First-principles data

crystal & theory & remark & result \\
\hline
Zn$_{0.3125}$Cd$_{0.6875}$Se/Cd$_{0.6875}$Mg$_{0.3125}$S$_{0.875}$Se$_{0.125}$ heterojunction (substrate: InP(001)) & HSE06 + spin-orbit coupling & - & barrier height for electrons going from Zn$_{0.3125}$Cd$_{0.6875}$Se to Cd$_{0.6875}$Mg$_{0.3125}$S$_{0.875}$Se$_{0.125}$ 0.269 eV; barrier height for holes going from Zn$_{0.3125}$Cd$_{0.6875}$Se to Cd$_{0.6875}$Mg$_{0.3125}$S$_{0.875}$Se$_{0.125}$ 0.690 eV; calculated E$_{g}$(Zn$_{0.3125}$Cd$_{0.6875}$Se) 1.56 eV; calculated E$_{g}$(Cd$_{0.6875}$Mg$_{0.3125}$S$_{0.875}$Se$_{0.125}$) 2.52 eV \\
Al$_{0.625}$Ga$_{0.375}$N/Al$_{0.5625}$Ga$_{0.4375}$N heterojunction (substrate: GaN(0001)) & HSE06 + spin-orbit coupling & - & barrier height for electrons going from Al$_{0.625}$Ga$_{0.375}$N to Al$_{0.5625}$Ga$_{0.4375}$N -0.0977 eV; calculated E$_{g}$(Al$_{0.625}$Ga$_{0.375}$N) 4.31 eV; calculated E$_{g}$(Al$_{0.5625}$Ga$_{0.4375}$N) 4.22 eV \\
Hg$_{0.6875}$Cd$_{0.3125}$Te/Hg$_{0.375}$Cd$_{0.625}$Se$_{0.25}$Te$_{0.75}$ heterojunction (substrate: CdTe(001)) & HSE06 + spin-orbit coupling & - & barrier height for electrons going from Hg$_{0.6875}$Cd$_{0.3125}$Te to Hg$_{0.375}$Cd$_{0.625}$Se$_{0.25}$Te$_{0.75}$ 0.178 eV; barrier height for holes going from Hg$_{0.6875}$Cd$_{0.3125}$Te to Hg$_{0.375}$Cd$_{0.625}$Se$_{0.25}$Te$_{0.75}$ 0.189 eV; calculated E$_{g}$(Hg$_{0.6875}$Cd$_{0.3125}$Te) 0.105 eV; calculated E$_{g}$(Hg$_{0.375}$Cd$_{0.625}$Se$_{0.25}$Te$_{0.75}$) 0.472 eV \\
In$_{0.125}$Ga$_{0.875}$As$_{0.1875}$Sb$_{0.8125}$/Al$_{0.875}$Ga$_{0.125}$As$_{0.3125}$Sb$_{0.6875}$ heterojunction (substrate: GaSb(001)) & HSE06 + spin-orbit coupling & - & barrier height for electrons going from In$_{0.125}$Ga$_{0.875}$As$_{0.1875}$Sb$_{0.8125}$ to Al$_{0.875}$Ga$_{0.125}$As$_{0.3125}$Sb$_{0.6875}$ 0.572 eV; barrier height for holes going from In$_{0.125}$Ga$_{0.875}$As$_{0.1875}$Sb$_{0.8125}$ to Al$_{0.875}$Ga$_{0.125}$As$_{0.3125}$Sb$_{0.6875}$ 0.396 eV; calculated E$_{g}$(In$_{0.125}$Ga$_{0.875}$As$_{0.1875}$Sb$_{0.8125}$) 0.355 eV; calculated E$_{g}$(Al$_{0.875}$Ga$_{0.125}$As$_{0.3125}$Sb$_{0.6875}$) 1.32 eV \\
Zn$_{0.5625}$Cd$_{0.4375}$Se/MgSe$_{0.75}$Te$_{0.25}$ heterojunction (substrate: Zn$_{0.625}$Cd$_{0.375}$Se(001)) & HSE06 + spin-orbit coupling & - & barrier height for electrons going from Zn$_{0.5625}$Cd$_{0.4375}$Se to MgSe$_{0.75}$Te$_{0.25}$ 0.908 eV; barrier height for holes going from Zn$_{0.5625}$Cd$_{0.4375}$Se to MgSe$_{0.75}$Te$_{0.25}$ 0.0613 eV; calculated E$_{g}$(Zn$_{0.5625}$Cd$_{0.4375}$Se) 1.80 eV; calculated E$_{g}$(MgSe$_{0.75}$Te$_{0.25}$) 2.77 eV \\
In0.625Ga0.375As0.875P0.125/In0.3125Al0.6875As on InP(001) & HSE06 + spin-orbit coupling & - & barrier height for electrons going from In$_{0.625}$Ga$_{0.375}$As$_{0.875}$P$_{0.125}$ to In$_{0.3125}$Al$_{0.6875}$As 0.802 eV; barrier height for holes going from In$_{0.625}$Ga$_{0.375}$As$_{0.875}$P$_{0.125}$ to In$_{0.3125}$Al$_{0.6875}$As 0.248 eV; calculated E$_{g}$(In$_{0.625}$Ga$_{0.375}$As$_{0.875}$P$_{0.125}$) 0.659 eV; calculated E$_{g}$(In$_{0.3125}$Al$_{0.6875}$As) 1.71 eV \\
InAs/In$_{0.8125}$Ga$_{0.1875}$As heterojunction (substrate: In$_{0.81}$Al$_{0.19}$As(001)) & HSE06 + spin-orbit coupling & - & barrier height for electrons going from InAs to In$_{0.8125}$Ga$_{0.1875}$As 0.0346 eV; barrier height for holes going from InAs to In$_{0.8125}$Ga$_{0.1875}$As 0.0432 eV; calculated E$_{g}$(InAs) 0.313 eV; calculated E$_{g}$(In$_{0.8125}$Ga$_{0.1875}$As) 0.391 eV \\
In$_{0.4375}$Ga$_{0.5625}$As/In$_{0.3125}$Al$_{0.6875}$P heterojunction (substrate: GaAs(001)) & HSE06 + spin-orbit coupling & - & barrier height for electrons going from In$_{0.4375}$Ga$_{0.5625}$As to In$_{0.3125}$Al$_{0.6875}$P 0.362 eV; barrier height for holes going from In$_{0.4375}$Ga$_{0.5625}$As to In$_{0.3125}$Al$_{0.6875}$P 0.940 eV; calculated E$_{g}$(In$_{0.4375}$Ga$_{0.5625}$As) 0.784 eV; calculated E$_{g}$(In$_{0.3125}$Al$_{0.6875}$P) 2.09 eV \\
In$_{0.25}$Ga$_{0.75}$As$_{0.3125}$Sb$_{0.6875}$/In$_{0.25}$Al$_{0.75}$Sb heterojunction (substrate: InAs(001)) & HSE06 + spin-orbit coupling & - & barrier height for electrons going from In$_{0.25}$Ga$_{0.75}$As$_{0.3125}$Sb$_{0.6875}$ to In$_{0.25}$Al$_{0.75}$Sb 0.782 eV; barrier height for holes going from In$_{0.25}$Ga$_{0.75}$As$_{0.3125}$Sb$_{0.6875}$ to In$_{0.25}$Al$_{0.75}$Sb 0.108 eV; calculated E$_{g}$(In$_{0.25}$Ga$_{0.75}$As$_{0.3125}$Sb$_{0.6875}$) 0.336 eV; calculated E$_{g}$(In$_{0.25}$Al$_{0.75}$Sb) 1.23 eV \\
Si$_{0.125}$Ge$_{0.875}$/Si$_{0.84375}$Ge$_{0.15625}$ heterojunction (substrate: Si$_{0.5}$Ge$_{0.5}$(001)) & HSE06 + spin-orbit coupling & - & barrier height for electrons going from Si$_{0.125}$Ge$_{0.875}$ to Si$_{0.84375}$Ge$_{0.15625}$ -0.513 eV; barrier height for holes going from Si$_{0.125}$Ge$_{0.875}$ to Si$_{0.84375}$Ge$_{0.15625}$ 0.585 eV; calculated E$_{g}$(Si$_{0.125}$Ge$_{0.875}$) 0.777 eV; calculated E$_{g}$(Si$_{0.84375}$Ge$_{0.15625}$) 0.849 eV \\
In$_{0.5}$Al$_{0.375}$Ga$_{0.125}$As/GaAs$_{0.0625}$Sb$_{0.9375}$ heterojunction (substrate: InP(001)) & HSE06 + spin-orbit coupling & - & barrier height for electrons going from In$_{0.5}$Al$_{0.375}$Ga$_{0.125}$As to GaAs$_{0.0625}$Sb$_{0.9375}$ 0.486 eV; barrier height for holes going from In$_{0.5}$Al$_{0.375}$Ga$_{0.125}$As to GaAs$_{0.0625}$Sb$_{0.9375}$ -0.991 eV; calculated E$_{g}$(In$_{0.5}$Al$_{0.375}$Ga$_{0.125}$As) 1.19 eV; calculated E$_{g}$(GaAs$_{0.0625}$Sb$_{0.9375}$) 0.688 eV \\
In$_{0.5}$Ga$_{0.5}$As/In$_{0.6875}$Al$_{0.25}$Ga$_{0.0625}$P heterojunction (substrate: In$_{0.25}$Al$_{0.75}$As(001)) & HSE06 + spin-orbit coupling & - & barrier height for electrons going from In$_{0.5}$Ga$_{0.5}$As to In$_{0.6875}$Al$_{0.25}$Ga$_{0.0625}$P 0.580 eV; barrier height for holes going from In$_{0.5}$Ga$_{0.5}$As to In$_{0.6875}$Al$_{0.25}$Ga$_{0.0625}$P 0.670 eV; calculated E$_{g}$(In$_{0.5}$Ga$_{0.5}$As) 0.727 eV; calculated E$_{g}$(In$_{0.6875}$Al$_{0.25}$Ga$_{0.0625}$P) 1.98 eV \\
InAs/Al0.75Ga0.25As0.4375Sb0.5625 on InP(001) & HSE06 + spin-orbit coupling & - & barrier height for electrons going from InAs to Al$_{0.75}$Ga$_{0.25}$As$_{0.4375}$Sb$_{0.5625}$ 1.18 eV; barrier height for holes going from InAs to Al$_{0.75}$Ga$_{0.25}$As$_{0.4375}$Sb$_{0.5625}$ -0.0143 eV; calculated E$_{g}$(InAs) 0.319 eV; calculated E$_{g}$(Al$_{0.75}$Ga$_{0.25}$As$_{0.4375}$Sb$_{0.5625}$) 1.49 eV \\
InAs/Al$_{0.75}$Ga$_{0.25}$As$_{0.25}$Sb$_{0.75}$ heterojunction (substrate: InP(001)) & HSE06 + spin-orbit coupling & - & barrier height for electrons going from InAs to Al$_{0.75}$Ga$_{0.25}$As$_{0.25}$Sb$_{0.75}$ 1.11 eV; barrier height for holes going from InAs to Al$_{0.75}$Ga$_{0.25}$As$_{0.25}$Sb$_{0.75}$ -0.188 eV; calculated E$_{g}$(InAs) 0.319 eV; calculated E$_{g}$(Al$_{0.75}$Ga$_{0.25}$As$_{0.25}$Sb$_{0.75}$) 1.24 eV \\
Al0.8125Ga0.1875As/MgS on GaAs(110) & HSE06 + spin-orbit coupling & this method failed a lab check: barrier for electrons & barrier height for electrons going from Al$_{0.8125}$Ga$_{0.1875}$As to MgS 0.126 eV \\
Zn$_{0.9375}$Mg$_{0.0625}$Se/In$_{0.4375}$Al$_{0.375}$Ga$_{0.1875}$P heterojunction (substrate: GaAs(110)) & HSE06 + spin-orbit coupling & this method failed a lab check: barrier for electrons & barrier height for electrons going from Zn$_{0.9375}$Mg$_{0.0625}$Se to In$_{0.4375}$Al$_{0.375}$Ga$_{0.1875}$P 0.152 eV \\
GaAs$_{0.5}$Sb$_{0.5}$/In$_{0.25}$Al$_{0.75}$As$_{0.6875}$Sb$_{0.3125}$ heterojunction (substrate: InP(001)) & HSE06 + spin-orbit coupling & - & barrier height for electrons going from GaAs$_{0.5}$Sb$_{0.5}$ to In$_{0.25}$Al$_{0.75}$As$_{0.6875}$Sb$_{0.3125}$ 0.416 eV; barrier height for holes going from GaAs$_{0.5}$Sb$_{0.5}$ to In$_{0.25}$Al$_{0.75}$As$_{0.6875}$Sb$_{0.3125}$ 0.413 eV; calculated E$_{g}$(GaAs$_{0.5}$Sb$_{0.5}$) 0.741 eV; calculated E$_{g}$(In$_{0.25}$Al$_{0.75}$As$_{0.6875}$Sb$_{0.3125}$) 1.57 eV \\
La0.5Y0.5ScO3/PbHf0.5Ti0.5O3 on La0.5Y0.5ScO3(001) & a dielectric-dependent hybrid + spin-orbit coupling & this method failed a lab check: barrier for electrons & barrier height for electrons going from La$_{0.5}$Y$_{0.5}$ScO$_{3}$ to PbHf$_{0.5}$Ti$_{0.5}$O$_{3}$ -2.09 eV \\
Al$_{0.8125}$Ga$_{0.1875}$As$_{0.3125}$P$_{0.6875}$/ZnS$_{0.25}$Se$_{0.75}$ heterojunction (substrate: GaAs$_{0.375}$P$_{0.625}$(110)) & HSE06 + spin-orbit coupling & this method failed a lab check: barrier for electrons & barrier height for electrons going from Al$_{0.8125}$Ga$_{0.1875}$As$_{0.3125}$P$_{0.6875}$ to ZnS$_{0.25}$Se$_{0.75}$ 0.0596 eV \\
Si$_{0.125}$Ge$_{0.875}$/GaP$_{0.5}$Sb$_{0.5}$ heterojunction (substrate: In$_{0.25}$Ga$_{0.75}$As(110)) & HSE06 + spin-orbit coupling & this method failed a lab check: barrier for electrons & barrier height for electrons going from Si$_{0.125}$Ge$_{0.875}$ to GaP$_{0.5}$Sb$_{0.5}$ 0.597 eV \\
Al$_{0.625}$Ga$_{0.375}$N/AlN heterojunction (substrate: Al$_{0.875}$Ga$_{0.125}$N(10−10)) & HSE06 + spin-orbit coupling & - & barrier height for electrons going from Al$_{0.625}$Ga$_{0.375}$N to AlN 0.547 eV; calculated E$_{g}$(Al$_{0.625}$Ga$_{0.375}$N) 4.68 eV; calculated E$_{g}$(AlN) 5.60 eV \\
Ge/Si$_{0.84375}$Ge$_{0.15625}$ heterojunction (substrate: Si$_{0.5}$Ge$_{0.5}$(001)) & HSE06 + spin-orbit coupling & - & barrier height for electrons going from Ge to Si$_{0.84375}$Ge$_{0.15625}$ -0.546 eV; barrier height for holes going from Ge to Si$_{0.84375}$Ge$_{0.15625}$ 0.714 eV; calculated E$_{g}$(Ge) 0.681 eV; calculated E$_{g}$(Si$_{0.84375}$Ge$_{0.15625}$) 0.849 eV \\
GaAs0.8125P0.1875/AlAs0.375P0.625 on GaAs(001) & HSE06 + spin-orbit coupling & - & barrier height for electrons going from GaAs$_{0.8125}$P$_{0.1875}$ to AlAs$_{0.375}$P$_{0.625}$ -0.282 eV; barrier height for holes going from GaAs$_{0.8125}$P$_{0.1875}$ to AlAs$_{0.375}$P$_{0.625}$ 0.718 eV; calculated E$_{g}$(GaAs$_{0.8125}$P$_{0.1875}$) 1.46 eV; calculated E$_{g}$(AlAs$_{0.375}$P$_{0.625}$) 1.90 eV \\
Si0.5Ge0.5/Si0.625Ge0.375 on Si0.75Ge0.25(001) & HSE06 + spin-orbit coupling & - & barrier height for electrons going from Si$_{0.5}$Ge$_{0.5}$ to Si$_{0.625}$Ge$_{0.375}$ -0.0545 eV; barrier height for holes going from Si$_{0.5}$Ge$_{0.5}$ to Si$_{0.625}$Ge$_{0.375}$ 0.128 eV; calculated E$_{g}$(Si$_{0.5}$Ge$_{0.5}$) 0.902 eV; calculated E$_{g}$(Si$_{0.625}$Ge$_{0.375}$) 0.976 eV \\
β-Al0.25Ga1.75O3/β-Al0.75In0.25GaO3 on β-Ga2O3(010) & a dielectric-dependent hybrid + spin-orbit coupling & - & barrier height for electrons going from β-Al$_{0.25}$Ga$_{1.75}$O$_{3}$ to β-Al$_{0.75}$In$_{0.25}$GaO$_{3}$ 0.256 eV; calculated E$_{g}$(β-Al$_{0.25}$Ga$_{1.75}$O$_{3}$) 5.24 eV; calculated E$_{g}$(β-Al$_{0.75}$In$_{0.25}$GaO$_{3}$) 5.54 eV \\
InAs/Al0.5625Ga0.4375P0.1875Sb0.8125 on InP(001) & HSE06 + spin-orbit coupling & - & barrier height for electrons going from InAs to Al$_{0.5625}$Ga$_{0.4375}$P$_{0.1875}$Sb$_{0.8125}$ 1.14 eV; barrier height for holes going from InAs to Al$_{0.5625}$Ga$_{0.4375}$P$_{0.1875}$Sb$_{0.8125}$ -0.272 eV; calculated E$_{g}$(InAs) 0.319 eV; calculated E$_{g}$(Al$_{0.5625}$Ga$_{0.4375}$P$_{0.1875}$Sb$_{0.8125}$) 1.18 eV \\
Zn$_{0.4375}$Cd$_{0.5625}$Se/Zn$_{0.125}$Mg$_{0.875}$Se heterojunction (substrate: InP(001)) & HSE06 + spin-orbit coupling & - & barrier height for electrons going from Zn$_{0.4375}$Cd$_{0.5625}$Se to Zn$_{0.125}$Mg$_{0.875}$Se 0.872 eV; barrier height for holes going from Zn$_{0.4375}$Cd$_{0.5625}$Se to Zn$_{0.125}$Mg$_{0.875}$Se 0.739 eV; calculated E$_{g}$(Zn$_{0.4375}$Cd$_{0.5625}$Se) 1.68 eV; calculated E$_{g}$(Zn$_{0.125}$Mg$_{0.875}$Se) 3.30 eV \\
In$_{0.5}$Ga$_{0.5}$As/In$_{0.25}$Al$_{0.1875}$Ga$_{0.5625}$As$_{0.75}$Sb$_{0.25}$ heterojunction (substrate: InP(001)) & HSE06 + spin-orbit coupling & - & barrier height for electrons going from In$_{0.5}$Ga$_{0.5}$As to In$_{0.25}$Al$_{0.1875}$Ga$_{0.5625}$As$_{0.75}$Sb$_{0.25}$ 0.342 eV; barrier height for holes going from In$_{0.5}$Ga$_{0.5}$As to In$_{0.25}$Al$_{0.1875}$Ga$_{0.5625}$As$_{0.75}$Sb$_{0.25}$ -0.151 eV; calculated E$_{g}$(In$_{0.5}$Ga$_{0.5}$As) 0.652 eV; calculated E$_{g}$(In$_{0.25}$Al$_{0.1875}$Ga$_{0.5625}$As$_{0.75}$Sb$_{0.25}$) 0.843 eV \\
PbTiO$_{3}$/CaZrO$_{3}$ heterojunction (substrate: PbTiO$_{3}$(001)) & a dielectric-dependent hybrid + spin-orbit coupling & this method failed a lab check: barrier for electrons & barrier height for electrons going from PbTiO$_{3}$ to CaZrO$_{3}$ 2.31 eV \\
InAs/Al$_{0.6875}$Ga$_{0.3125}$As$_{0.3125}$Sb$_{0.6875}$ heterojunction (substrate: InP(001)) & HSE06 + spin-orbit coupling & - & barrier height for electrons going from InAs to Al$_{0.6875}$Ga$_{0.3125}$As$_{0.3125}$Sb$_{0.6875}$ 1.14 eV; barrier height for holes going from InAs to Al$_{0.6875}$Ga$_{0.3125}$As$_{0.3125}$Sb$_{0.6875}$ -0.168 eV; calculated E$_{g}$(InAs) 0.319 eV; calculated E$_{g}$(Al$_{0.6875}$Ga$_{0.3125}$As$_{0.3125}$Sb$_{0.6875}$) 1.29 eV \\
YInO3/AgTa0.5Nb0.5O3 on YInO3(001) & a dielectric-dependent hybrid + spin-orbit coupling & this method failed a lab check: barrier for electrons & barrier height for electrons going from YInO$_{3}$ to AgTa$_{0.5}$Nb$_{0.5}$O$_{3}$ -1.57 eV \\
β-Al$_{0.25}$Ga$_{1.75}$O$_{3}$/β-Al$_{0.75}$Ga$_{1.25}$O$_{3}$ heterojunction (substrate: β-Al$_{0.25}$Ga$_{1.75}$O$_{3}$(010)) & a dielectric-dependent hybrid + spin-orbit coupling & - & barrier height for electrons going from β-Al$_{0.25}$Ga$_{1.75}$O$_{3}$ to β-Al$_{0.75}$Ga$_{1.25}$O$_{3}$ 0.535 eV; calculated E$_{g}$(β-Al$_{0.25}$Ga$_{1.75}$O$_{3}$) 5.31 eV; calculated E$_{g}$(β-Al$_{0.75}$Ga$_{1.25}$O$_{3}$) 5.85 eV \\